Calculated properties

formula & system & theory & remark & result \\
\hline
4-atom bismuth nucleus on the clean RuO2(110) surface & lowest-energy geometry found, no chemical reaction with the support & GGA-PBEsol & the same calculation in r2SCAN+rVV10 missed its lab check; the slab's magnetism may be an artefact & Eb = [n E_adatom/slab − E_cluster/slab − (n − 1) E_slab]/n 0.48 eV; E_detach (one atom to an isolated adatom) 0.45 eV; binding energy per atom relative to free atoms (positive = bound) 3.21 eV; reaction energy for dissociation into adsorbed fragments of 2 and 2 atoms 0.09 eV \\
4-atom antimony nucleus on the clean InP(110) surface & lowest-energy geometry found, no chemical reaction with the support & r2SCAN+rVV10 & this method missed its lab check & Eb = [n E_adatom/slab − E_cluster/slab − (n − 1) E_slab]/n 0.80 eV; E_detach (one atom to an isolated adatom) 1.54 eV; binding energy per atom relative to free atoms (positive = bound) 2.82 eV; reaction energy for dissociation into adsorbed fragments of 2 and 2 atoms 1.84 eV \\
3-atom zinc cluster supported on β-Si3N4(10-10) bearing 4.5 NH2 and 4.5 NH per square nanometre & lowest-energy geometry found, no chemical reaction with the support & rev-vdW-DF2 & the same calculation in r2SCAN+rVV10 missed its lab check & Eb = [n E_adatom/slab − E_cluster/slab − (n − 1) E_slab]/n 0.04 eV; E_detach (one atom to an isolated adatom) 0.07 eV; per-atom energy with the bulk metal as zero 0.86 eV; binding energy per atom relative to free atoms (positive = bound) 0.24 eV \\
4-atom iridium nucleus on the clean monoclinic WO3(001) surface & lowest-energy geometry found, no chemical reaction with the support & GGA-PBEsol & the same calculation in r2SCAN+rVV10 missed its lab check; an atom lies within the surface & Eb = [n E_adatom/slab − E_cluster/slab − (n − 1) E_slab]/n 1.07 eV; E_detach (one atom to an isolated adatom) 2.37 eV \\
a 3-atom Ti cluster on bare cubic TaN(100), distorted & lowest form found, unreacted with the surface & RPBE & the same calculation in r2SCAN+rVV10 missed its lab check; the intact adatom is only metastable; rests on an intact structure that is metastable against reacting with the surface; a soft, vacancy-free slab, unlike the real crystal & Eb = [n E_adatom/slab − E_cluster/slab − (n − 1) E_slab]/n 0.32 eV; E_detach (one atom to an isolated adatom) 0.63 eV \\
a 6-atom Sb cluster on Ir(111) & lowest form found, unreacted with the surface & GGA-PBEsol & the same calculation in r2SCAN+rVV10 missed its lab check; a larger cell may hold a lower, longer shape & Eb = [n E_adatom/slab − E_cluster/slab − (n − 1) E_slab]/n -0.23 eV; E_detach (one atom to an isolated adatom) -0.66 eV; binding energy per atom relative to free atoms (positive = bound) 4.73 eV; reaction energy for dissociation into adsorbed fragments of 4 and 2 atoms -0.86 eV; reaction energy for dissociation into adsorbed fragments of 3 and 3 atoms -0.94 eV \\
6-atom Pd cluster on TiN(111) terminated by a complete O layer at the positions of the next N layer & lowest-energy geometry found, no chemical reaction with the support & r2SCAN+rVV10 & this method missed its lab check; an idealized termination & Eb = [n E_adatom/slab − E_cluster/slab − (n − 1) E_slab]/n 0.88 eV; E_detach (one atom to an isolated adatom) 1.29 eV; binding energy per atom relative to free atoms (positive = bound) 2.70 eV; reaction energy for dissociation into adsorbed fragments of 4 and 2 atoms 2.08 eV; reaction energy for dissociation into adsorbed fragments of 3 and 3 atoms 3.22 eV \\
Ti_4 cluster on monolayer MoSe2 & lowest-energy geometry found, no chemical reaction with the support & rev-vdW-DF2 & the same calculation in r2SCAN+rVV10 missed its lab check; rests on an intact structure that is metastable against reacting with the surface & Eb = [n E_adatom/slab − E_cluster/slab − (n − 1) E_slab]/n 1.34 eV; E_detach (one atom to an isolated adatom) 1.24 eV; per-atom energy with the bulk metal as zero 1.86 eV; binding energy per atom relative to free atoms (positive = bound) 3.52 eV; reaction energy for dissociation into adsorbed fragments of 2 and 2 atoms 2.91 eV \\
a 6-atom Ir cluster on hydroxylated α-Al2O3(0001), with 15.3 bridging OH per nm² & lowest form found, unreacted with the surface & rev-vdW-DF2 & the same calculation in r2SCAN+rVV10 missed its lab check; the intact adatom is only metastable & Eb = [n E_adatom/slab − E_cluster/slab − (n − 1) E_slab]/n 3.20 eV; E_detach (one atom to an isolated adatom) 4.86 eV \\
a 4-atom Mn cluster on bare MgO(100) & lowest form found, unreacted with the surface & GGA-PBEsol & the same calculation in r2SCAN+rVV10 missed its lab check & Eb = [n E_adatom/slab − E_cluster/slab − (n − 1) E_slab]/n 1.05 eV; E_detach (one atom to an isolated adatom) 1.99 eV; binding energy per atom relative to free atoms (positive = bound) 2.11 eV; reaction energy for dissociation into adsorbed fragments of 2 and 2 atoms 2.63 eV \\
2-atom W nanocluster on the Si(100)-(2×1) surface whose dimer atoms are each terminated by one H & putative ground state, reactive adsorption included & r2SCAN+rVV10 & this method missed its lab check; an atom lies within the surface; includes the cost of raising sunken adatoms to the surface; it reacts with the surface, and a lower structure may well be missing & Eb = [n E_adatom/slab − E_cluster/slab − (n − 1) E_slab]/n 0.37 eV \\
3-atom cobalt nucleus on the clean GaN(10-10) surface & lowest-energy geometry found, no chemical reaction with the support & GGA-PBEsol & the same calculation in r2SCAN+rVV10 missed its lab check; the intact adatom is only metastable; a much lower form may have been missed & Eb = [n E_adatom/slab − E_cluster/slab − (n − 1) E_slab]/n 0.87 eV; E_detach (one atom to an isolated adatom) 1.21 eV \\
Zn_6 cluster on monolayer MoS2 & lowest-energy geometry found, no chemical reaction with the support & HSE06+D3(BJ)//r2SCAN+rVV10 & the same calculation in r2SCAN+rVV10 missed its lab check; a larger cell may hold a lower, longer shape & Eb = [n E_adatom/slab − E_cluster/slab − (n − 1) E_slab]/n 0.19 eV; binding energy per atom relative to free atoms (positive = bound) 0.61 eV; reaction energy for dissociation into adsorbed fragments of 4 and 2 atoms 0.95 eV \\
Bi_5 on ML 1T-PtSe2 & lowest-energy geometry found, no chemical reaction with the support & GGA-PBEsol & the same calculation in r2SCAN+rVV10 missed its lab check & Eb = [n E_adatom/slab − E_cluster/slab − (n − 1) E_slab]/n 1.59 eV; E_detach (one atom to an isolated adatom) 1.36 eV; binding energy per atom relative to free atoms (positive = bound) 2.47 eV; reaction energy for dissociation into adsorbed fragments of 3 and 2 atoms 1.97 eV \\
a 6-atom Nb cluster on monolayer WS2 & lowest form found, unreacted with the surface & GGA-PBEsol & the same calculation in r2SCAN+rVV10 missed its lab check; the intact adatom is only metastable & Eb = [n E_adatom/slab − E_cluster/slab − (n − 1) E_slab]/n 2.76 eV; E_detach (one atom to an isolated adatom) 3.77 eV \\
a 6-atom Mg cluster on bare GaAs(110) & lowest form found, unreacted with the surface & rev-vdW-DF2 & the same calculation in r2SCAN+rVV10 missed its lab check; the flat form isn't level & Eb = [n E_adatom/slab − E_cluster/slab − (n − 1) E_slab]/n 0.04 eV; E_detach (one atom to an isolated adatom) 0.00 eV; per-atom energy with the bulk metal as zero 0.04 eV; binding energy per atom relative to free atoms (positive = bound) 1.33 eV; reaction energy for dissociation into adsorbed fragments of 3 and 3 atoms 0.21 eV \\
cluster of 6 Sb atoms on adsorbate-free Ge(100) in the p(2×2) buckled-dimer reconstruction & lowest-energy geometry found, no chemical reaction with the support & HSE06+D3(BJ)//r2SCAN+rVV10 & the same calculation in r2SCAN+rVV10 missed its lab check; may include a change of the surface itself; the intact adatom is only metastable & Eb = [n E_adatom/slab − E_cluster/slab − (n − 1) E_slab]/n 0.68 eV \\
Co_6/h-La2O3(0001) (bare) & lowest-energy geometry found, no chemical reaction with the support & r2SCAN+rVV10 & this method missed its lab check & Eb = [n E_adatom/slab − E_cluster/slab − (n − 1) E_slab]/n 1.41 eV; E_detach (one atom to an isolated adatom) 1.87 eV; binding energy per atom relative to free atoms (positive = bound) 3.18 eV; reaction energy for dissociation into adsorbed fragments of 4 and 2 atoms 2.27 eV; reaction energy for dissociation into adsorbed fragments of 3 and 3 atoms 1.80 eV \\
Sn2/Ag(111) & lowest-energy geometry found, no chemical reaction with the support & RPBE & the same calculation in r2SCAN+rVV10 missed its lab check & Eb = [n E_adatom/slab − E_cluster/slab − (n − 1) E_slab]/n 0.35 eV; E_detach (one atom to an isolated adatom) 0.70 eV; binding energy per atom relative to free atoms (positive = bound) 2.60 eV \\
Ru_6 cluster on monolayer MoTe2 & lowest-energy geometry found, no chemical reaction with the support & rev-vdW-DF2 & the same calculation in r2SCAN+rVV10 missed its lab check; an atom lies within the surface; includes the cost of raising sunken adatoms to the surface; rests on an intact structure that is metastable against reacting with the surface; its magnetic state differs between methods & Eb = [n E_adatom/slab − E_cluster/slab − (n − 1) E_slab]/n -0.06 eV; E_detach (one atom to an isolated adatom) 0.36 eV \\
cluster of 3 Ti atoms on a 4H-SiC(0001) surface whose top-layer Si atoms are each terminated by a single H & putative ground state, reactive adsorption included & r2SCAN+rVV10 & this method missed its lab check; it reacts with the surface, and a lower structure may well be missing & Eb = [n E_adatom/slab − E_cluster/slab − (n − 1) E_slab]/n 1.62 eV \\
Au_6 on ML 1T-SnS2 & lowest-energy geometry found, no chemical reaction with the support & r2SCAN+rVV10 & this method missed its lab check; rests on an intact structure that is metastable against reacting with the surface & Eb = [n E_adatom/slab − E_cluster/slab − (n − 1) E_slab]/n 1.01 eV; E_detach (one atom to an isolated adatom) 1.07 eV \\
Ru_2 on hydroxylated monoclinic HfO2(-111), terminal OH density 2.3 nm⁻², bridging OH density 2.3 nm⁻² & lowest-energy geometry found, no chemical reaction with the support & HSE06+D3(BJ)//r2SCAN+rVV10 & the same calculation in r2SCAN+rVV10 missed its lab check; the intact adatom is only metastable; rests on an intact structure that is metastable against reacting with the surface & Eb = [n E_adatom/slab − E_cluster/slab − (n − 1) E_slab]/n 0.15 eV; E_detach (one atom to an isolated adatom) 0.30 eV \\
2-atom Ir nanocluster on Mo(110) with O occupying threefold hollows in a (2×1) superstructure at 50% of a monolayer & putative ground state, reactive adsorption included & GGA-PBEsol & the same calculation in r2SCAN+rVV10 missed its lab check; may include a change of the surface itself; it reacts with the surface, and a lower structure may well be missing & Eb = [n E_adatom/slab − E_cluster/slab − (n − 1) E_slab]/n 0.22 eV \\